First-principles data

Zr7Ti2O9 [No. 189]
functional: r²SCAN+U
net spin moment: 0.00 μB per atom

Al2C [No. 166]
functional: r2SCAN
net spin moment: 0.00 μB per atom

Zr3Ta2Ge3 [No. 193]
functional: r2SCAN
net spin moment: 0.00 μB per atom

PaRhGe [No. 62]
functional: r2SCAN
net spin moment: 0.00 μB per atom

Ca9FeO10 [No. 12]
functional: HSE06
net spin moment: 0.20 μB per atom

GeNbOBr5 [Cm]
functional: r2SCAN
net spin moment: 0.00 μB per atom

Zn3BeS4 [P-43m]
functional: r2SCAN
net spin moment: 0.00 μB per atom

CuGe2O5 [No. 62]
functional: HSE06
net spin moment: 0.00 μB per atom

TlNbSe3 [No. 36]
functional: r²SCAN+rVV10
net spin moment: 0.00 μB per atom

Mg3Al2B10 [P6/mmm]
functional: r2SCAN
net spin moment: 0.00 μB per atom

SrO2 [No. 139]
functional: rev-vdW-DF2
net spin moment: 0.00 μB per atom

WMo2O6 [No. 150]
functional: r²SCAN+U
net spin moment: 0.67 μB per atom

IrPSe [No. 29]
functional: r²SCAN+rVV10
net spin moment: 0.00 μB per atom

CaYZn4 [No. 71]
functional: r2SCAN
net spin moment: 0.00 μB per atom

K20NaGe5O4 [F-43m]
functional: r2SCAN
net spin moment: 0.00 μB per atom

LiOH [No. 129]
functional: r²SCAN+rVV10
net spin moment: 0.00 μB per atom